{"compound": "amorphous mixed oxide of indium, gallium and zinc in the atomic proportions 3:1:2", "system": "O atom (bonded to 1 In, 1 Ga and 2 Zn at 1.90 to 2.17 Å), defect-free, quenched sample 2", "method": "LAK on r2SCAN geometries", "remark": "such values missed their lab check; a learned potential made the glass", "¹⁷O quadrupolar coupling constant C_Q [MHz]": -2.90}
{"compound": "dissociation of adsorbed CH3CH(C)CH3 into adsorbed CH3C(C)CH3 and an adsorbed H atom on Al-terminated γ-TiAl(110)", "method": "rev-vdW-DF2", "remark": "this method missed its lab check", "activation barrier relative to the adsorbed reactant [eV]": 0.87}
{"compound": "m-HfO2", "system": "Sn incorporated on the Hf sublattice (Sn_Hf), net spin 1 μB at charge +1 and 0 μB at charge 0", "method": "DD-r2SCAN", "total mass-weighted distortion ΔQ (+1/0) [amu^½ Å]": 3.31, "largest atom displacement on changing charge state, +1/0 [angstrom]": 0.17}
{"compound": "clean Au(111)", "system": "ordered monolayer of the phosphonic acid C6H7O3P (R-PO(OH)2 → RPO3H* + ½ H2, R = phenyl), 3.92 molecules per nm², 2 per cell", "method": "rev-vdW-DF2", "remark": "this kind of calculation missed its lab check; such changes were mostly too negative; without the herringbone reconstruction", "change in work function after coating (Δφ) [eV]": -1.19}
{"compound": "gas-phase dissociative ionization e⁻ + InCpMe → InMe⁺ + Cp + 2 e⁻", "method": "r2SCAN-D4//ωB97X-D3(BJ)", "remark": "not checked against measurements", "thermodynamic energy threshold E_thr at 0 K [eV]": 8.54}
{"compound": "Ir", "system": "Ti at a substitutional site (Ti_Ir)", "method": "GGA-PBEsol", "remark": "this method missed its lab check", "relaxation volume ΔV_rel [Å3]": 0.2, "slope of the defect formation energy versus biaxial strain in the (111) plane (tensile positive) [meV/%]": -9, "∂E_form/∂ε for [100] uniaxial loading with free lateral relaxation, tensile strain positive [meV/%]": -2}
{"compound": "Pt(CH3) adsorbed on Pt(111)", "method": "rev-vdW-DF2", "remark": "this method missed its lab check", "E_form (ref. Pt(s), CH4(g), H2(g)) [eV]": 1.12}
{"compound": "anatase TiO2:Be,F (1 Be replacing Ti, 2 F replacing O, 8-formula-unit cell)", "system": "lowest arrangement found, stress-free, space group P1", "method": "r2SCAN+rVV10", "remark": "not checked against measurements", "O-projected weight of the valence band edge": 0.97, "titanium character of the conduction-band-edge states": 0.97}
{"compound": "ring-closed CCCHCHCH adsorbed on the aluminum-terminated (110) face of Al3Ta", "method": "RPBE//rev-vdW-DF2", "remark": "the same calculation in rev-vdW-DF2 missed its lab check", "formation energy relative to CH4(g) and H2(g) [eV]": 7.65}
{"compound": "InGaZnO4", "space_group": "P2/m", "system": "Rh incorporated on the Ga sublattice (Rh_Ga), with its cations ordered, in its lowest form at each charge", "method": "HSE06", "remark": "the supercell may bias an open shell's anisotropy; not checked against measurements", "lowest eigenvalue of the elastic dipole tensor in charge state 0 (positive for lattice expansion) [eV]": 3.3, "second-largest principal component of the elastic dipole tensor for charge state 0 (positive if the defect expands the lattice) [eV]": 5.9, "P_1 in the 0 charge state (elastic dipole principal values ordered P_1 ≥ P_2 ≥ P_3, positive for dilatation of the crystal) [eV]": 6.9}
{"compound": "amorphous In-Zn-O with In:Zn = 2:1", "system": "H atom (of a hydroxyl; nearest O at 0.981 and 2.05 Å; its O has Zn at 2.04 Å (which has 4 O), In at 2.21 Å (6 O), In at 2.27 Å (5 O)) at interstitial H (charge +1; as a hydroxyl; nearest metals Zn at 2.4 Å, Zn at 2.5 Å, In at 2.6 Å, In at 2.7 Å and In at 2.9 Å)", "method": "HSE06 on r2SCAN geometries", "remark": "such values missed their lab check, which had only other elements; a learned potential made the glass", "C_Q (e²qQ/h) of ²H [MHz]": 0.250, "EFG asymmetry parameter η": 0.02}
{"compound": "clean AlN(10-10)", "system": "etch step *NH2 + *NH → *N + NH3(g) (NH3 forming from NH2 and a neighbouring NH; once the site has reacted with 3 HF), 0.93 nm² cell", "method": "HSE06-D3(BJ)//r2SCAN+rVV10", "remark": "not checked against measurements; the initial surface may have a lower form", "ΔE to the separated products [eV]": 5.01, "ΔE to the adsorbed final state, prior to desorption [eV]": 2.86}
{"compound": "CH3CCH3(ads) → CH3CCH2(ads) + H(ads) on TiN(100) with mixed N/Ti termination", "method": "r2SCAN+rVV10//rev-vdW-DF2", "remark": "not checked against measurements", "reaction energy relative to isolated adsorbed species, without coadsorbate interactions [eV]": 0.21}
{"compound": "zinc blende BP", "space_group": "F-43m", "system": "Li in an interstitial position (Li_i), charge +1, no free-carrier scattering, 1e20 defects/cm³", "method": "HSE06 (partly with r2SCAN force constants) + T-matrix and Boltzmann transport", "remark": "the same calculation in r2SCAN missed its lab check on dopants that give free carriers", "avg. phonon-defect scattering rate (ΔIFC only, f = 1.5 THz) [ns⁻¹]": 0.0056, "avg. phonon-defect scattering rate (ΔIFC only, f = 2 THz) [ns⁻¹]": 0.018, "avg. phonon-defect scattering rate (ΔIFC only, f = 3 THz) [ns⁻¹]": 0.10, "avg. phonon-defect scattering rate (ΔIFC only, f = 4 THz) [ns⁻¹]": 0.35, "avg. phonon-defect scattering rate (ΔIFC only, f = 6 THz) [ns⁻¹]": 3.2, "avg. phonon-defect scattering rate (ΔIFC only, f = 8 THz) [ns⁻¹]": 25}
{"compound": "gas-phase dissociative ionization e⁻ + SiH2(NEt2)2 → SiH(NEt2)2⁺ + H + 2 e⁻", "method": "r2SCAN-D4//ωB97X-D3(BJ)", "remark": "not checked against measurements", "thermodynamic energy threshold E_thr at 0 K [eV]": 9.00}
{"compound": "SiC", "space_group": "P63mc", "system": "Tl on Si's site at the double Shockley stacking fault (6,2) on (0001), 4H polytype, Zhdanov numbers counted towards the Si face, charge -1", "method": "r2SCAN (VASP)", "net atomic charge of Tl from Bader analysis, site nearest the fault plane [e]": 0.8, "closest thallium–carbon contact at the position nearest the plane of the fault [angstrom]": 2.162, "off-center displacement of Tl at the site closest to the fault plane [angstrom]": 0.01, "thallium Bader net charge away from the fault (bulk-like site) [e]": 0.8, "shortest Tl–C bond length far from the fault [angstrom]": 2.163, "off-center displacement of Tl far from the fault [angstrom]": 0.01}
{"compound": "amorphous In-Ga-O with In:Ga = 1:2", "system": "In atom (neighbours O at 2.01, 2.03, 2.05, 2.27 and 2.31 Å; nearest metal Ga at 3.00 Å; 5.1 Å from the defect) at an O vacancy (charge +1; the missing O was bonded to 3 Ga; nearest metals Ga at 1.8 Å, Ga at 2.0 Å, Ga at 2.2 Å, In at 3.3 Å and Ga at 3.4 Å)", "method": "LAK on r2SCAN geometries", "remark": "not checked against measurements; a learned potential made the glass; the isotropic part lacks core polarization; this form is never the stable one in HSE06", "¹¹⁵In hyperfine tensor average (A_xx + A_yy + A_zz)/3 [MHz]": 40.9, "¹¹⁵In HFCC (smallest-magnitude principal component) [MHz]": 38.4, "¹¹⁵In hyperfine interaction along the principal axis of second-strongest coupling [MHz]": 38.7, "strongest principal hyperfine coupling to the indium-115 nucleus [MHz]": 45.7}
{"compound": "GaN", "system": "Ti in an interstitial position (Ti_i), charge +3, spin 1/2, about Cs symmetry, nucleus: Ga with 4 N at 1.84 to 2.04 Å and 1 Ti at 2.51 Å, 2.51 Å from the atom with the most spin, mean of 2 alike", "method": "DD-PBE0 on HSE06 geometries", "nuclear quadrupole coupling constant (NQCC) of gallium-69 [MHz]": -50.9, "Voronoi atomic spin population ρ [electrons]": 0.006}
{"compound": "uncovered Mo(110) vs. NH2/NH-terminated amorphous Si3N4 (4.3 and 4.3 per nm² respectively)", "system": "initial uptake of tricarbonyl(cycloheptatriene)molybdenum after the inhibitor pyridine (100 Pa; a full layer wherever it stays), precursor at 10 Pa", "method": "transition-state theory on rev-vdW-DF2//r2SCAN+rVV10 (no better than guessing on published processes)", "remark": "this method missed its lab check on sticking probabilities; first steps on ideal surfaces, not a film's selectivity; one patch of a glass that a learned potential made; the slab has a lower form; this approach missed its lab check on selectivity; uptake on Mo(110) is rough", "log10 of the uptake selectivity for Mo(110) over Si3N4 (ratio of rates) at 150 °C": -24.5, "log10 of the uptake selectivity for Mo(110) over Si3N4 (ratio of rates) at 250 °C": -20.2, "log10 of the uptake selectivity for Mo(110) over Si3N4 (ratio of rates) at 350 °C": -17.2}
{"compound": "amorphous In-Ga-O with In:Ga = 3:1", "system": "In atom (bonded to 5 O at 2.05 to 2.20 Å), defect-free, quenched sample 3", "method": "r²SCAN", "remark": "such values missed their lab check, which had only other elements; a learned potential made the glass", "¹¹⁵In nuclear quadrupole coupling constant (C_Q) [MHz]": -255, "EFG asymmetry parameter η": 0.13}
{"compound": "an isolated pair of neutral Ca and Ge atoms", "system": "lowest electronic state found, spin-unrestricted", "method": "scalar-relativistic r2SCAN", "expectation value of the total spin-squared operator S² at r = 0.2 Å": 2.00, "expectation value of the total spin-squared operator S² at r = 0.25 Å": 2.23, "expectation value of the total spin-squared operator S² at r = 0.3 Å": 2.02, "expectation value of the total spin-squared operator S² at r = 0.35 Å": 2.01, "expectation value of the total spin-squared operator S² at r = 0.4 Å": 2.01, "expectation value of the total spin-squared operator S² at r = 0.45 Å": 6.01}
{"compound": "amorphous Ga-Zn oxide (Ga:Zn = 1:2)", "system": "O atom (neighbours Ga at 1.87 Å (which has 4 O), Ga at 1.89 Å (4 O), Zn at 2.01 Å (3 O); 2.61 Å from the defect) at an O vacancy (charge +1; the missing O was bonded to 4 Zn; nearest metals Zn at 1.8 Å, Zn at 2.4 Å, Zn at 2.5 Å, Zn at 2.5 Å and Ga at 3.2 Å)", "method": "HSE06 on r2SCAN geometries", "remark": "a learned potential made the glass; this form is never the stable one in HSE06", "s-channel spin population in the atom's projector augmented-wave sphere [electrons]": 0.009, "p-electron spin moment of the atom within its PAW sphere [electrons]": 0.035}
{"compound": "gas-phase dissociative electron attachment e⁻ + MoCpH2 → MoCpH⁻ + H", "method": "CCSD(T)//ωB97X-D3(BJ)", "remark": "not checked against measurements", "thermodynamic energy threshold E_thr at 0 K [eV]": 1.85}
{"compound": "solution-phase reaction CH3COOH + Si(CH3)3(OSiH3) → Si(CH3)3(OC(O)(CH3)) + SiH3(OH) (solvent: water)", "system": "undissociated molecules at 1 mol/L in pure water, no explicit solvent", "method": "ωB97M-V/SMD//B3LYP-D4", "remark": "checked against only a few measurements", "Δ_rG(25 °C) [kJ mol⁻¹]": 18.7, "ΔE_elec of reaction [kJ mol⁻¹]": 18.2}